Relaxed structures from a DFT study of interstitial P in Zn2SnO4 (P4122)

They can include metastable forms and reference structures, such as a clean host or a free molecule. Learned potentials proposed many of the starting structures, and made any amorphous part.

A periodic cell (O160PSn40Zn80, charge +5), relaxed in r2SCAN:
281
Lattice="6.133 12.266 -8.6148 6.133 12.266 8.6148 12.266 -6.133 -8.6148" pbc="T T T"
Zn 17.05 6.09 -15.299
O 18.307 7.642 -15.072
O 15.529 7.658 -15.119
O 16.914 3.323 -12.979
O 16.822 9.379 -13.047
Sn 15.281 4.578 -12.915
O 13.992 6.124 -12.873
Zn 18.411 10.885 -12.921
O 13.956 9.241 -12.818
Zn 15.937 7.911 -12.307
O 16.85 6.138 -12.113
O 15.03 4.497 -10.893
O 12.28 4.551 -10.852
O 15.176 10.664 -10.862
O 12.273 10.753 -10.854
Zn 13.63 -0.032 -10.764
Sn 13.586 2.992 -10.792
Zn 13.545 6.123 -10.783
P 17.654 6.128 -10.774
Sn 19.94 9.26 -10.773
O 18.464 10.61 -10.816
Zn 19.79 12.278 -10.777
O 12.265 1.502 -10.687
O 15.174 1.587 -10.673
O 18.484 7.418 -10.729
O 12.279 7.695 -10.696
O 15.028 7.753 -10.652
Sn 13.585 9.258 -10.749
O 18.466 13.813 -10.712
O 21.331 13.846 -10.684
Zn 10.67 4.543 -9.679
Zn 10.664 10.719 -9.684
Zn 16.828 10.716 -9.721
O 16.853 6.12 -9.432
Zn 15.939 4.347 -9.238
Zn 12.286 -4.737 -8.652
O 13.799 0.048 -8.662
O 13.949 3.005 -8.72
O 13.997 6.121 -8.678
O 7.721 9.038 -8.7
O 13.81 9.097 -8.674
O 7.697 12.331 -8.665
O 13.834 12.326 -8.681
O 19.981 12.325 -8.682
O 19.989 15.196 -8.686
Zn 12.231 1.332 -8.588
Sn 15.315 1.367 -8.59
O 10.722 6.167 -8.562
Sn 9.215 7.547 -8.627
Zn 12.261 7.461 -8.621
Sn 15.282 7.673 -8.633
O 16.914 8.928 -8.564
O 10.702 9.047 -8.552
O 10.7 12.32 -8.553
O 16.829 12.29 -8.572
Zn 12.269 13.646 -8.618
Zn 18.397 13.631 -8.622
Sn 15.341 13.696 -8.621
Sn 21.475 13.709 -8.621
O 10.684 0.025 -8.539
O 10.711 2.901 -8.522
O 16.84 15.178 -8.534
Zn 18.593 7.634 -8.417
Zn 7.753 10.693 -7.611
Zn 19.942 16.835 -7.553
Zn 13.833 -1.58 -7.536
Zn 7.7 4.564 -7.538
Zn 13.813 10.763 -7.517
Zn 19.988 10.759 -7.513
Zn 13.765 4.567 -7.433
O 15.559 7.606 -6.606
O 9.366 7.696 -6.552
O 12.25 7.666 -6.561
O 15.486 13.82 -6.553
Sn 10.856 -3.055 -6.499
Zn 10.894 -0.003 -6.454
O 9.339 1.558 -6.535
O 12.215 1.565 -6.521
O 15.47 1.57 -6.529
Zn 10.864 6.117 -6.454
O 6.095 7.72 -6.493
O 18.352 7.665 -6.47
Sn 4.715 9.191 -6.486
Sn 10.874 9.174 -6.495
O 6.087 10.72 -6.46
Zn 10.905 12.271 -6.475
Zn 17.019 12.252 -6.476
O 9.345 13.836 -6.539
O 12.214 13.827 -6.515
O 18.339 13.807 -6.54
O 21.611 13.884 -6.532
Sn 10.847 15.333 -6.472
Sn 16.975 15.317 -6.464
Zn 17.008 18.373 -6.473
O 9.335 -1.593 -6.386
O 12.228 -1.576 -6.391
Sn 10.818 3.049 -6.446
O 9.336 4.544 -6.368
O 6.094 4.591 -6.386
O 12.182 4.56 -6.38
O 15.521 4.589 -6.413
Sn 16.983 9.194 -6.445
O 15.478 10.627 -6.402
O 9.349 10.652 -6.4
O 12.208 10.698 -6.399
O 18.354 10.673 -6.431
O 12.219 16.832 -6.415
O 15.491 16.814 -6.385
O 18.371 16.819 -6.378
O 21.69 16.907 -6.328
Zn 17.046 6.16 -6.236
Zn 19.905 19.951 -5.498
Zn 13.818 1.541 -5.376
Zn 7.691 1.583 -5.384
Zn 7.73 7.62 -5.41
Zn 13.822 7.665 -5.381
Zn 7.709 13.805 -5.399
Zn 13.84 13.819 -5.397
Zn 19.938 13.763 -5.427
Zn 6.327 10.748 -4.515
O 4.565 3.228 -4.374
O 10.691 3.198 -4.381
O 16.828 3.205 -4.378
O 4.568 6.109 -4.352
O 10.701 6.062 -4.369
O 10.719 9.293 -4.416
O 16.826 9.304 -4.401
Sn 9.281 10.782 -4.36
O 10.717 12.199 -4.355
O 16.843 12.177 -4.388
O 10.7 15.481 -4.403
O 16.832 15.452 -4.396
O 10.722 18.347 -4.378
O 16.854 18.332 -4.371
Sn 9.183 -1.379 -4.328
Zn 6.097 -1.334 -4.32
O 7.669 -0.057 -4.258
O 10.717 -0.063 -4.348
Sn 9.2 4.687 -4.296
Zn 12.254 4.747 -4.286
Sn 15.321 4.674 -4.289
Zn 6.138 4.768 -4.286
O 16.83 6.045 -4.269
O 13.839 6.057 -4.273
Sn 15.343 10.81 -4.314
Zn 12.301 10.88 -4.322
Zn 18.411 10.874 -4.303
O 13.853 12.192 -4.269
O 19.945 15.416 -4.254
Sn 15.341 16.949 -4.313
Sn 9.226 16.98 -4.33
Zn 12.292 17.016 -4.319
Zn 18.384 17.021 -4.32
O 13.853 18.332 -4.258
O 13.832 -0.082 -4.242
O 7.705 3.209 -4.216
O 13.847 3.192 -4.228
O 7.71 6.081 -4.221
O 7.731 9.323 -4.196
O 13.861 9.31 -4.246
O 19.987 9.35 -4.224
O 7.739 12.152 -4.231
O 19.962 12.202 -4.248
O 7.732 15.428 -4.195
O 13.854 15.457 -4.227
Zn 10.825 13.849 -3.291
Zn 16.793 13.794 -3.258
Zn 16.798 19.949 -3.25
Zn 4.579 1.57 -3.224
Zn 10.709 1.567 -3.223
Zn 4.562 7.68 -3.194
Zn 10.749 7.651 -3.236
Zn 16.849 7.699 -3.182
Zn 10.712 19.932 -3.214
O 9.138 10.615 -2.254
O 15.203 10.671 -2.25
Zn 7.515 0.033 -2.156
O 15.179 4.549 -2.23
O 2.927 4.566 -2.224
O 6.198 4.583 -2.197
O 9.063 4.551 -2.229
O 12.329 4.562 -2.202
Sn 13.715 9.186 -2.165
Sn 19.847 9.198 -2.152
O 12.348 10.688 -2.228
O 18.455 10.68 -2.211
O 6.211 10.966 -2.203
Zn 8.081 12.267 -2.162
Zn 13.672 12.26 -2.156
Sn 13.715 15.327 -2.155
O 12.341 16.826 -2.219
O 15.199 16.814 -2.243
O 9.107 16.861 -2.244
Zn 13.65 18.389 -2.16
Sn 13.701 21.445 -2.158
O 2.93 1.575 -2.07
O 6.19 1.577 -2.096
O 9.061 1.569 -2.075
Sn 7.567 3.07 -2.146
Sn 13.695 3.06 -2.148
Zn 7.519 6.116 -2.135
Zn 13.653 6.119 -2.15
O 9.103 7.675 -2.061
O 12.343 7.686 -2.097
O 15.19 7.698 -2.074
O 18.48 7.696 -2.109
O 6.193 7.788 -2.097
Sn 7.666 9.14 -2.15
O 12.346 13.823 -2.087
O 15.197 13.827 -2.065
O 9.14 13.915 -2.061
O 12.325 19.951 -2.093
O 15.19 19.961 -2.077
Zn 4.583 4.556 -1.075
Zn 10.706 4.56 -1.077
Zn 16.841 4.553 -1.124
Zn 16.838 10.711 -1.093
Zn 10.762 16.878 -1.073
Zn 10.814 10.681 -1.028
O 1.568 2.915 -0.074
O 7.72 2.924 -0.082
O 7.699 6.205 -0.056
O 7.728 9.104 -0.113
O 13.851 9.053 -0.079
O 13.831 12.314 -0.058
O 7.741 12.371 -0.086
O 7.728 15.2 -0.115
O 13.859 15.186 -0.081
Sn 3.073 1.432 -0.001
O 4.582 6.186 0.047
O 13.847 6.19 -0.03
O 16.837 6.205 -0.038
Zn 6.144 7.502 0.002
Sn 9.217 7.549 0.018
Zn 12.267 7.496 -0.016
Sn 15.329 7.574 -0.014
Sn 9.281 13.742 0.043
Zn 12.303 13.656 0.016
Sn 15.335 13.682 0.006
O 13.845 18.447 -0.05
Zn 12.287 19.762 -0.003
O 4.555 2.921 0.083
O 10.71 6.175 0.06
O 4.548 9.012 0.128
O 10.697 9.05 0.088
O 16.831 9.043 0.074
O 10.719 12.325 0.05
O 10.711 15.233 0.103
O 10.711 18.476 0.078
O 10.692 21.345 0.086
Zn 7.701 4.565 1.071
Zn 7.702 10.728 1.09
Zn 13.822 10.708 1.068
Zn 4.79 6.129 2.15
O 6.101 7.708 2.085
O 9.338 7.717 2.071
O 12.179 7.684 2.076
O 12.207 13.839 2.102
O 9.343 13.876 2.086
O 3.21 4.552 2.229
Sn 4.718 9.175 2.194
Sn 10.825 9.202 2.157
O 6.035 10.747 2.151
O 9.339 10.699 2.232
O 12.215 10.688 2.223
Zn 10.905 12.273 2.167
Sn 10.862 15.359 2.182
O 9.353 16.842 2.248
Zn 10.905 18.408 2.165
Zn 7.705 7.676 3.236
Zn 7.752 13.826 3.302
O 10.701 9.347 4.225
O 10.671 12.229 4.242
Zn 6.144 10.847 4.346
Sn 9.194 10.831 4.308
Sn 9.212 16.981 4.323
O 7.705 9.335 4.38
O 7.681 12.188 4.357
O 6.207 10.684 6.417
O 9.049 10.679 6.374
Zn 7.516 12.257 6.462

A periodic cell (O160PSn40Zn80, charge +4, atomic moments summing to 0.7 μB), relaxed in r2SCAN:
281
Lattice="6.133 12.266 -8.6148 6.133 12.266 8.6148 12.266 -6.133 -8.6148" pbc="T T T"
Zn 17.016 6.117 -15.171
O 18.326 7.688 -15.111
O 16.862 3.245 -13.014
Sn 15.295 4.641 -12.993
O 16.833 6.04 -13.004
O 16.797 9.357 -13.042
O 13.883 6.099 -12.872
Zn 18.401 10.875 -12.922
O 13.875 9.312 -12.839
Zn 16.199 7.726 -12.293
O 15.127 4.556 -10.913
O 15.186 10.678 -10.863
Zn 13.626 -0.021 -10.767
Sn 13.641 3.03 -10.785
O 12.315 4.564 -10.831
Zn 13.578 6.138 -10.779
Sn 13.629 9.252 -10.773
Sn 19.948 9.281 -10.751
O 18.463 10.619 -10.811
O 12.292 10.745 -10.843
Zn 19.776 12.287 -10.787
O 12.302 1.534 -10.709
O 15.22 1.626 -10.659
O 18.501 7.477 -10.699
O 12.306 7.71 -10.706
O 15.115 7.755 -10.688
O 18.453 13.817 -10.721
O 21.32 13.84 -10.694
P 17.531 6.285 -10.583
Zn 16.447 4.128 -9.665
Zn 10.689 4.563 -9.689
Zn 10.683 10.719 -9.693
Zn 16.826 10.717 -9.709
O 16.942 6.216 -9.109
O 13.794 0.039 -8.672
O 13.904 2.954 -8.713
O 13.927 6.187 -8.68
O 7.718 9.038 -8.702
O 13.838 9.107 -8.697
O 7.699 12.327 -8.667
O 13.831 12.334 -8.681
O 19.969 12.318 -8.691
O 19.97 15.179 -8.697
Zn 12.271 -4.757 -8.624
O 10.698 0.045 -8.55
Zn 12.243 1.371 -8.606
Sn 15.3 1.364 -8.577
O 10.72 6.184 -8.565
Zn 12.265 7.491 -8.624
Sn 9.211 7.553 -8.625
Sn 15.291 7.662 -8.621
O 10.7 12.323 -8.556
O 16.828 12.302 -8.565
Zn 18.395 13.638 -8.62
Zn 12.265 13.65 -8.621
Sn 15.338 13.701 -8.624
Sn 21.469 13.699 -8.628
O 10.704 2.918 -8.532
O 16.904 8.971 -8.535
O 10.699 9.055 -8.545
O 16.832 15.185 -8.537
Zn 18.617 7.67 -8.327
Zn 7.717 10.689 -7.6
Zn 19.937 16.829 -7.564
Zn 13.817 -1.581 -7.539
Zn 7.701 4.569 -7.542
Zn 13.823 4.57 -7.503
Zn 13.806 10.761 -7.525
Zn 19.983 10.778 -7.494
O 15.546 7.621 -6.587
O 15.482 13.829 -6.553
O 9.348 -4.561 -6.529
Sn 10.837 -3.045 -6.506
Zn 10.897 0.008 -6.456
O 9.345 1.576 -6.541
O 12.213 1.571 -6.521
O 15.467 1.58 -6.521
Sn 10.832 3.068 -6.461
Zn 10.888 6.125 -6.465
O 6.087 7.705 -6.513
O 9.35 7.71 -6.548
O 12.237 7.691 -6.546
Sn 4.704 9.182 -6.499
Sn 10.853 9.186 -6.486
O 6.077 10.698 -6.476
Zn 10.902 12.275 -6.475
Zn 17.021 12.267 -6.467
O 9.34 13.837 -6.535
O 12.209 13.833 -6.513
O 18.342 13.818 -6.528
O 21.608 13.844 -6.549
Sn 10.839 15.336 -6.473
Sn 16.972 15.325 -6.467
Zn 17.013 18.38 -6.466
O 9.334 -1.572 -6.39
O 12.217 -1.569 -6.389
O 6.092 4.585 -6.393
O 9.342 4.56 -6.377
O 12.214 4.566 -6.41
O 15.519 4.59 -6.385
O 18.336 7.682 -6.411
Sn 16.959 9.211 -6.428
O 15.462 10.648 -6.389
O 9.334 10.67 -6.402
O 12.201 10.702 -6.396
O 18.345 10.681 -6.415
O 12.212 16.836 -6.415
O 15.478 16.818 -6.387
O 18.353 16.825 -6.396
O 21.618 16.818 -6.417
Zn 17.029 6.157 -6.244
Zn 7.701 1.58 -5.387
Zn 13.807 1.551 -5.37
Zn 7.703 7.656 -5.411
Zn 13.819 7.672 -5.379
Zn 7.696 13.818 -5.399
Zn 13.837 13.822 -5.398
Zn 19.952 13.798 -5.408
Zn 19.906 19.965 -5.441
Zn 6.204 10.867 -4.493
O 10.714 -0.07 -4.35
O 4.559 3.218 -4.373
O 10.692 3.208 -4.393
O 16.829 3.211 -4.362
O 4.574 6.086 -4.359
O 10.708 6.066 -4.379
O 10.677 9.309 -4.408
O 16.808 9.321 -4.385
Sn 9.235 10.805 -4.367
O 10.697 12.2 -4.352
O 16.834 12.191 -4.38
O 10.692 15.482 -4.403
O 16.831 15.464 -4.397
O 10.715 18.346 -4.374
O 16.84 18.338 -4.368
Zn 6.114 -1.35 -4.321
Sn 9.181 -1.396 -4.327
O 7.679 -0.047 -4.26
Sn 9.2 4.701 -4.307
Zn 12.264 4.746 -4.307
Sn 15.32 4.682 -4.28
Zn 6.141 4.764 -4.298
O 13.836 6.066 -4.263
O 16.829 6.053 -4.264
Sn 15.328 10.829 -4.306
Zn 12.283 10.882 -4.315
Zn 18.403 10.892 -4.297
O 13.834 12.203 -4.263
Sn 9.218 16.982 -4.331
Zn 12.286 17.015 -4.315
Sn 15.338 16.955 -4.315
Zn 18.387 17.029 -4.318
O 13.844 18.332 -4.254
O 13.824 -0.081 -4.246
O 7.705 3.22 -4.224
O 13.844 3.197 -4.224
O 7.708 6.099 -4.224
O 13.849 9.321 -4.239
O 7.663 9.377 -4.198
O 19.979 9.355 -4.213
O 7.72 12.184 -4.194
O 19.969 12.212 -4.244
O 7.725 15.435 -4.18
O 19.962 15.446 -4.239
O 13.851 15.461 -4.228
Zn 4.562 7.689 -3.259
Zn 10.813 13.849 -3.288
Zn 16.819 13.813 -3.252
Zn 4.575 1.563 -3.22
Zn 10.706 1.568 -3.24
Zn 10.754 7.655 -3.247
Zn 16.845 7.705 -3.178
Zn 10.711 19.936 -3.21
Zn 16.819 19.954 -3.243
Zn 7.514 0.03 -2.162
Sn 7.567 3.072 -2.154
O 15.175 4.549 -2.222
O 2.919 4.572 -2.223
O 6.191 4.584 -2.2
O 9.058 4.56 -2.237
O 12.319 4.564 -2.212
Sn 7.681 9.118 -2.172
Sn 13.708 9.19 -2.161
O 9.099 10.632 -2.248
O 12.335 10.691 -2.227
O 15.191 10.683 -2.244
O 18.448 10.688 -2.213
Zn 8.029 12.281 -2.157
Zn 13.662 12.265 -2.153
Sn 13.72 15.327 -2.157
O 12.346 16.825 -2.22
O 15.205 16.816 -2.244
O 9.114 16.869 -2.244
Zn 13.66 18.391 -2.159
Sn 13.699 21.451 -2.153
O 2.926 1.581 -2.069
O 6.19 1.58 -2.1
O 9.06 1.578 -2.079
Sn 13.686 3.061 -2.148
Zn 7.506 6.113 -2.14
Zn 13.639 6.122 -2.147
O 9.104 7.667 -2.067
O 12.332 7.694 -2.098
O 15.185 7.702 -2.069
O 18.471 7.696 -2.095
O 6.174 7.806 -2.099
Sn 19.835 9.201 -2.142
O 5.973 11.035 -2.137
O 12.341 13.83 -2.088
O 15.202 13.831 -2.069
O 9.132 13.918 -2.053
O 12.331 19.949 -2.101
O 15.196 19.969 -2.077
Zn 4.572 4.557 -1.076
Zn 10.703 4.568 -1.084
Zn 16.832 4.572 -1.092
Zn 16.833 10.717 -1.089
Zn 10.769 16.874 -1.076
Zn 10.803 10.681 -1.028
O 1.572 2.918 -0.073
O 7.715 2.93 -0.087
O 7.692 6.206 -0.062
O 7.72 9.11 -0.129
O 13.835 9.057 -0.084
O 13.835 12.32 -0.057
O 7.735 12.377 -0.085
O 7.74 15.212 -0.091
O 13.857 15.189 -0.083
O 13.845 18.448 -0.056
Sn 3.067 1.429 0.001
O 13.828 6.191 -0.046
O 16.826 6.201 0.026
Zn 6.14 7.483 0.019
Sn 9.211 7.55 0.022
Zn 12.265 7.501 -0.007
Sn 15.32 7.569 -0.004
O 10.722 12.324 0.05
Sn 9.288 13.738 0.042
Zn 12.308 13.659 0.019
Sn 15.34 13.689 0.004
Zn 12.28 19.761 -0.009
O 4.552 2.922 0.083
O 4.568 6.175 0.06
O 10.701 6.18 0.058
O 4.59 8.955 0.15
O 10.682 9.053 0.087
O 16.817 9.055 0.064
O 10.714 15.229 0.105
O 10.706 18.464 0.066
O 10.691 21.32 0.064
Zn 7.693 4.563 1.072
Zn 7.701 10.728 1.092
Zn 13.82 10.706 1.066
O 6.094 7.713 2.107
O 9.324 7.723 2.072
O 12.18 7.692 2.085
O 12.207 13.838 2.104
O 9.339 13.869 2.087
O 3.199 4.552 2.23
Zn 4.781 6.135 2.16
Sn 4.712 9.188 2.21
Sn 10.822 9.203 2.159
O 6.039 10.749 2.158
O 9.333 10.701 2.234
O 12.205 10.694 2.208
Zn 10.906 12.271 2.174
Sn 10.86 15.354 2.184
Zn 10.898 18.404 2.154
O 9.349 16.83 2.252
Zn 7.699 7.682 3.257
Zn 7.752 13.833 3.32
O 10.689 9.345 4.224
O 10.68 12.222 4.248
Sn 9.197 10.832 4.314
Sn 9.207 16.977 4.325
O 7.698 9.346 4.386
Zn 6.141 10.866 4.358
O 7.686 12.194 4.367
O 6.199 10.69 6.43
O 9.052 10.682 6.379
Zn 7.512 12.259 6.472

A periodic cell (O160PSn40Zn80, charge +2, atomic moments summing to 0.7 μB), relaxed in r2SCAN:
281
Lattice="6.133 12.266 -8.6148 6.133 12.266 8.6148 12.266 -6.133 -8.6148" pbc="T T T"
Zn 17.105 6.104 -15.182
O 18.327 7.703 -15.1
O 16.862 3.168 -13.019
O 16.802 9.475 -13.049
Sn 15.356 4.596 -12.911
O 17.158 5.939 -12.873
O 19.988 9.32 -12.852
Zn 18.387 10.919 -12.921
O 14.013 6.125 -12.84
O 13.988 9.22 -12.761
Zn 15.689 8.13 -12.241
P 17.228 6.695 -11.43
O 18.563 7.461 -11.066
O 15.221 4.527 -10.861
O 15.139 10.691 -10.853
Zn 13.65 0.007 -10.762
O 12.341 4.585 -10.832
Sn 19.869 9.19 -10.812
O 18.436 10.615 -10.823
O 12.235 10.794 -10.844
Zn 19.759 12.246 -10.765
O 12.329 1.578 -10.708
O 15.201 1.583 -10.683
Sn 13.702 3.066 -10.747
Zn 13.564 6.163 -10.714
O 12.211 7.737 -10.676
O 18.459 13.815 -10.698
O 21.319 13.832 -10.684
Sn 13.519 9.296 -10.628
O 14.875 7.769 -10.523
Zn 10.701 4.566 -9.69
Zn 16.884 4.595 -9.674
Zn 10.628 10.735 -9.658
Zn 16.803 10.689 -9.683
O 13.84 0.074 -8.666
O 13.85 2.937 -8.688
O 7.71 9.055 -8.698
O 7.698 12.338 -8.65
O 13.826 12.335 -8.656
O 19.963 12.301 -8.681
O 19.983 15.186 -8.682
Zn 12.28 -4.721 -8.621
O 10.702 0.064 -8.554
Zn 12.269 1.379 -8.609
Sn 15.342 1.444 -8.609
O 10.684 6.174 -8.554
O 13.811 6.179 -8.611
Zn 12.235 7.474 -8.576
Sn 9.197 7.56 -8.62
O 13.774 9.114 -8.583
O 16.827 12.311 -8.565
Zn 18.397 13.631 -8.608
Zn 12.26 13.658 -8.604
Sn 15.335 13.701 -8.601
Sn 21.462 13.684 -8.623
O 10.69 2.927 -8.527
O 16.824 6.231 -8.511
Sn 15.272 7.587 -8.524
O 16.82 9.022 -8.53
O 10.679 9.066 -8.533
O 10.693 12.339 -8.541
O 16.833 15.187 -8.519
Zn 18.424 7.462 -8.444
Zn 7.744 10.702 -7.561
Zn 19.943 10.692 -7.552
Zn 13.839 -1.534 -7.532
Zn 7.688 4.568 -7.544
Zn 13.815 4.558 -7.494
Zn 13.825 10.763 -7.467
Zn 19.976 16.828 -7.529
O 9.355 7.698 -6.553
O 9.381 -4.57 -6.5
Sn 10.842 -3.025 -6.484
Zn 10.9 0.021 -6.467
O 9.33 1.579 -6.54
O 12.211 1.575 -6.511
O 15.475 1.585 -6.539
Sn 10.826 3.066 -6.454
O 6.086 7.678 -6.52
O 12.208 7.677 -6.497
O 15.463 7.73 -6.485
Sn 4.715 9.17 -6.493
Sn 10.859 9.188 -6.47
Zn 17.024 12.266 -6.455
O 9.345 13.845 -6.528
O 12.215 13.84 -6.506
O 15.486 13.843 -6.534
O 18.349 13.823 -6.518
O 21.6 13.854 -6.55
Sn 10.839 15.337 -6.452
Zn 17.009 18.375 -6.458
O 9.314 -1.549 -6.387
O 12.216 -1.541 -6.404
O 9.326 4.546 -6.368
O 12.196 4.563 -6.387
O 15.47 4.559 -6.358
Zn 10.871 6.119 -6.449
Zn 16.988 6.133 -6.4
O 18.33 7.701 -6.442
Sn 16.963 9.211 -6.438
O 6.102 10.665 -6.443
O 9.365 10.664 -6.38
O 12.203 10.711 -6.376
O 15.488 10.704 -6.355
O 18.346 10.694 -6.414
Zn 10.899 12.277 -6.449
Sn 16.984 15.329 -6.45
O 12.211 16.837 -6.395
O 15.492 16.819 -6.37
O 18.378 16.83 -6.371
O 21.68 16.872 -6.341
Zn 19.899 19.916 -5.484
Zn 7.671 1.606 -5.407
Zn 13.827 1.557 -5.384
Zn 7.72 7.619 -5.412
Zn 7.701 13.77 -5.369
Zn 13.835 13.826 -5.382
Zn 19.956 13.8 -5.392
Zn 13.805 7.69 -5.339
O 10.695 -0.004 -4.352
O 4.547 3.204 -4.396
O 10.687 3.209 -4.381
O 16.823 3.208 -4.382
O 4.566 6.066 -4.374
O 10.696 6.063 -4.352
O 10.741 9.304 -4.392
O 16.835 9.349 -4.371
Zn 6.333 10.629 -4.414
O 16.853 12.211 -4.352
O 10.688 15.475 -4.383
O 16.84 15.472 -4.383
O 10.702 18.341 -4.357
O 16.866 18.33 -4.355
Zn 6.068 -1.319 -4.309
Sn 9.162 -1.316 -4.325
O 7.629 -0.031 -4.257
Zn 6.131 4.745 -4.305
Sn 9.198 4.691 -4.296
Sn 15.324 4.69 -4.287
Zn 12.262 4.752 -4.295
O 16.82 6.07 -4.331
Sn 9.288 10.785 -4.314
Sn 15.352 10.842 -4.281
Zn 12.306 10.882 -4.3
Zn 18.407 10.89 -4.297
O 7.772 12.117 -4.274
O 10.74 12.2 -4.346
Sn 9.204 16.972 -4.316
Zn 12.275 17.024 -4.306
Sn 15.346 16.96 -4.299
Zn 18.425 17.022 -4.298
O 13.849 18.336 -4.251
O 13.824 -0.066 -4.24
O 7.704 3.202 -4.211
O 13.841 3.195 -4.211
O 7.695 6.054 -4.239
O 13.827 6.066 -4.231
O 7.802 9.251 -4.22
O 13.861 9.343 -4.206
O 19.975 9.344 -4.211
O 13.853 12.214 -4.243
O 19.969 12.209 -4.248
O 13.853 15.471 -4.221
O 19.973 15.461 -4.224
Zn 4.559 1.575 -3.215
Zn 10.707 1.597 -3.204
Zn 4.584 7.647 -3.208
Zn 10.734 7.666 -3.222
Zn 16.846 7.697 -3.22
Zn 10.735 13.828 -3.248
Zn 16.846 13.827 -3.228
Zn 10.702 19.958 -3.232
Zn 16.783 19.955 -3.242
O 9.06 4.544 -2.224
O 15.183 4.549 -2.22
O 2.932 4.562 -2.235
O 6.183 4.563 -2.203
O 12.326 4.557 -2.191
O 6.282 10.65 -2.208
O 9.139 10.613 -2.237
O 12.35 10.695 -2.194
O 15.203 10.691 -2.218
O 18.466 10.712 -2.196
Zn 13.652 12.273 -2.15
Sn 13.704 15.331 -2.153
O 9.059 16.811 -2.237
O 12.328 16.831 -2.209
O 15.201 16.819 -2.234
Zn 13.64 18.396 -2.156
Sn 13.679 21.46 -2.152
Zn 7.506 0.044 -2.134
O 2.921 1.584 -2.053
O 6.177 1.58 -2.088
O 9.052 1.576 -2.06
Sn 7.558 3.07 -2.139
Sn 13.695 3.055 -2.143
Zn 7.516 6.101 -2.128
Zn 13.647 6.121 -2.136
O 6.204 7.67 -2.089
O 12.343 7.693 -2.082
O 15.201 7.706 -2.054
O 18.462 7.712 -2.091
Sn 7.617 9.127 -2.141
Sn 13.718 9.196 -2.139
Sn 19.836 9.212 -2.14
Zn 7.763 12.125 -2.127
O 9.053 13.82 -2.075
O 12.322 13.836 -2.091
O 15.198 13.844 -2.067
O 12.311 19.959 -2.096
O 15.165 19.97 -2.073
O 9.094 7.663 -2.047
Zn 4.571 4.583 -1.072
Zn 10.707 4.562 -1.069
Zn 16.835 4.573 -1.093
Zn 16.848 10.726 -1.081
Zn 10.717 16.848 -1.084
Zn 10.762 10.685 -1.05
O 1.572 2.94 -0.066
O 7.715 2.928 -0.071
O 7.735 9.038 -0.071
O 13.851 9.051 -0.06
O 7.692 12.311 -0.068
O 13.826 12.329 -0.053
O 7.613 15.115 -0.142
O 13.837 15.189 -0.083
O 13.831 18.45 -0.054
Sn 3.064 1.45 0.018
O 7.706 6.178 -0.033
O 13.849 6.188 -0.017
O 16.848 6.202 0.03
Zn 6.143 7.501 0.015
Sn 9.213 7.538 0.025
Zn 12.268 7.5 -0.006
Sn 15.34 7.567 0.011
Zn 12.265 13.644 -0.003
Sn 9.199 13.694 0.008
Sn 15.332 13.699 0.003
Zn 12.271 19.759 -0.009
O 4.553 2.938 0.095
O 4.571 6.201 0.059
O 10.715 6.172 0.072
O 10.699 9.046 0.101
O 4.564 9.08 0.087
O 16.82 9.067 0.085
O 10.691 12.318 0.058
O 10.648 15.199 0.077
O 10.697 18.451 0.059
O 10.68 21.324 0.073
Zn 7.698 4.563 1.098
Zn 7.684 10.676 1.085
Zn 13.811 10.716 1.069
O 6.076 7.707 2.104
O 9.342 7.704 2.091
O 12.178 7.687 2.092
O 12.185 13.829 2.087
O 9.309 13.851 2.063
Zn 10.888 18.384 2.149
O 3.212 4.563 2.239
Zn 4.763 6.139 2.156
Sn 4.702 9.206 2.161
Sn 10.817 9.201 2.163
O 6.07 10.713 2.211
O 9.33 10.69 2.239
O 12.211 10.687 2.24
Zn 10.874 12.264 2.153
Sn 10.818 15.333 2.151
O 9.317 16.812 2.227
O 12.2 16.82 2.203
Zn 7.684 7.685 3.238
Zn 7.702 13.824 3.279
O 10.697 9.359 4.233
O 10.652 12.238 4.242
Sn 9.177 10.836 4.312
Zn 6.122 10.89 4.319
Sn 9.197 16.964 4.307
O 7.706 9.335 4.393
O 7.682 12.205 4.379
O 6.187 10.703 6.413
O 9.036 10.689 6.381
Zn 7.502 12.27 6.477
